Ca₅MgS₆ in #12, neutral Li interstitial defect, 36-atom cell
functional: r2SCAN meta-GGA
computed largest Eg near the Fermi energy: 2.977 eV
computed energy separation between the highest filled and lowest empty states: 0.000 eV

WP2 in C2/m, (100) surface, 11.1 Å film
functional: HSE06 hybrid DFT
remark: doubtful: it includes the strain energy of another functional's geometry
surface energy: 1.81 J/m^2

Sr2Mg6Zn3 in P-62m, (10-10) surface, 22.1 Å film
functional: MACE-MPA-0 (machine-learned potential)
surface energy: 0.52 J/m^2

ZnSnPAs in #24, Pb atom occupying a Sn lattice site, 10% Pb
functional: HSE06 hybrid DFT
computed largest Eg near the Fermi energy: 0.997 eV
computed energy separation between the highest filled and lowest empty states: 0.997 eV

TiTa₅ in #11, (100) slab, 10.7 Å film
functional: EAM (force field)
surface energy: 2.42 J/m^2

Ti₂ZnSb₃ in #115, Cd atom occupying a Zn lattice site, 1 in 4
functional: HSE06 hybrid DFT
energy of substitution: 0.67 eV

YLuS₃ in #63, (110) slab, 10.7 Å film
functional: mBEEF
computed bandgap energy: 1.40 eV

Ga5AlN6 in C222, neutral N vacancy (next to 4 Ga), 24-atom cell
functional: mBJ
computed largest Eg near the Fermi energy: 2.369 eV
computed energy separation between the highest filled and lowest empty states: 0.000 eV

Hf2Co12Si7 in P-6, Ir substituting for Co (4-fold site), 1 in 24
functional: DFT (PBEsol)
energy of substitution: -0.09 eV

Sr3Ca2Al5Sn in P-6m2
functional: HSE06 hybrid DFT
density of states within about 0.4 eV of the Fermi energy: 0.316 states/eV per atom

TaNbWMo in F-43m, (110) surface, 9.1 Å film
functional: rMS-RPBEl
work function: 4.48 eV

Y₃ScAl₄ in #123
functional: r2SCAN meta-GGA
density of states within about 0.4 eV of the Fermi energy: 0.440 states/eV per atom

MgZrRhIn in F-43m
functional: r²SCAN+SOC
volume per atom: 18.0 Å3/atom

alpha-tungstia in #129, Pt atom occupying a W lattice site, 1 in 8
functional: DFT (PBEsol)
remark: doubtful: the cell isn't fully relaxed
energy of substitution: 9.13 eV

CaZnSbH in R-3m
functional: MACE-MPA-0 (machine-learned potential)
remark: without LO-TO splitting
highest Γ-point phonon frequency: 1261 cm⁻¹

BaScAgS2Se in Cmcm, Co substituting for Ag, 1 in 6
functional: DFT (PBEsol)
energy of substitution: 0.19 eV

Al₄Zr₂C₅ in #166, Pb atom occupying a Zr lattice site, 1 in 6
functional: DFT (PBEsol)
energy of substitution: 7.09 eV

Rh₇Ni₂ in #162
functional: r²SCAN+rVV10
magnetization M: 0.47 μB per atom

Ca₂W₂N₅ in #12, (110) slab, 14.0 Å film
functional: HSE06 hybrid DFT
computed bandgap energy: 0.36 eV

dichlorodioxomolybdenum(VI) (MoO₂Cl₂), N atom occupying an O lattice site (site 2 of 2) in a sheet, 25% N
functional: LAK
work function: 7.94 eV

PtBiSb in #198
functional: DFT (PBEsol)
formation energy per atom: -0.36 eV atom⁻¹

TiWSi₄ in #12, (100) slab, 13.6 Å film
functional: r2SCAN meta-GGA
surface energy: 1.23 J/m^2

CsRb₂Ag₃Bi₂ in #166, Pt atom occupying an Ag lattice site, 1 in 12
functional: vdW-DF-cx
cell spin magnetic moment: 0.993 μ_B
maximum local spin moment: 0.232 μ_B

CaPtGe in P21/c, (001) surface, 3.5 Å film
functional: r²SCAN+SOC
density of states within about 0.2 eV of the Fermi energy: 0.318 states/eV per atom